Compound; Space group; System; Method; Remark; Result
Mg2CuAlSe4; I-42m, #121; bismuth incorporated on the magnesium sublattice (BiMg), 1 out of 8; PBEsol; -; "net spin magnetisation per cell 0.925 Bohr magnetons; largest local magnetic moment (spin contribution) 0.211 Bohr magnetons"
B19 TiPt; Pmma; (110) surface, 4.7 Å film; PBEsol+DMFT; -; theoretical band gap Eg 0.00 eV
Cs2Ba3Cu2Sb2S10; P-1; Ge substituting for Sb, 1 in 4; M05-2X; -; "net spin magnetisation per cell 1 Bohr magnetons; largest local magnetic moment (spin contribution) 0.201 Bohr magnetons"
NiIn2Te4; I-4, #82; -; PBEsol; -; density of states within about 0.4 eV of the Fermi energy 0.668 states/eV per atom
WGe2 (tungsten digermanide); I4/mmm, #139; copper incorporated on the germanium sublattice (CuGe), 1 out of 18; r2SCAN; doubtful: it includes the strain energy of another functional's geometry; substitutional energy 0.47 eV
Cs2PdS2; Cmc21; (100) surface, 3.7 Å film; r²SCAN+D3(BJ); -; surface energy σ 0.57 J/m^2
Sc4GeS3; I4/mmm; -; SevenNet-0 (machine-learned potential); -; volume 18.6 Å3/atom
(100)-oriented CoPdP surface; P4/nmm, #129; film thickness 7.1 Å; optB88-vdW; doubtful; density of states within about 0.2 eV of the Fermi energy 0.567 states/eV per atom
(010)-oriented CaMnF6 surface; C2/m, #12; film thickness 8.6 Å; PBEsol; -; largest local magnetic moment (spin contribution) 2.460 Bohr magnetons
(110)-oriented RuPt2Ni2Al5 surface; P4mm, #99; film thickness 6.4 Å; PBEsol; -; surface energy σ 1.67 J/m^2
BaCaO2; Pnma; (010) surface, 7.3 Å film; r²SCAN+rVV10; -; CBM depth below vacuum 1.09 eV
Cd2Sn2PAs3; C2, #5; -; HSE06; -; theoretical band gap Eg 0.49 eV
Mo5Si3 (pentamolybdenum trisilicide); C2/c, #15; lithium incorporated on the silicon sublattice (LiSi) (next to 8 Mo and 2 Si), 1 out of 12; r2SCAN; -; density of states within about 0.4 eV of the Fermi energy 0.581 states/eV per atom
(110)-oriented NaCl-type tin arsenide surface; -; film thickness 4.0 Å; r²SCAN+rVV10; -; theoretical band gap Eg 0.00 eV
(10-10)-oriented NiCu surface; P63/mmc, #194; film thickness 8.6 Å; r2SCAN; -; "density of states within about 0.2 eV of the Fermi energy 0.857 states/eV per atom; spin polarisation in the vicinity of the Fermi level -59.58 %; largest local magnetic moment (spin contribution) 0.749 Bohr magnetons"
Ba4TeSe3; Im-3m; -; PBEsol; -; formation enthalpy -1.84 eV atom⁻¹